First-principles data

According to DFT-r2SCAN, potassium nitrite (KNO$_{2}$) (Cm) has a lattice constant a of 7.425 Å, a lattice constant b of 5.809 Å, a lattice constant c of 4.027 Å, a density of 1.929 g/cm³, a mean distance to the nearest neighbour of 1.641 Å and a β of the conventional cell of 122.5 °. Experiment gives KNO2 (Cm) a density of 1.915 g/cm³ (monoclinic).

According to AM05, RhGaS (Pmn2$_{1}$) (-1% uniaxial strain along [010]) has an energy relative to the unstrained cell of 0.835 meV/atom and a uniaxial stress, positive in tension of -1.675 GPa.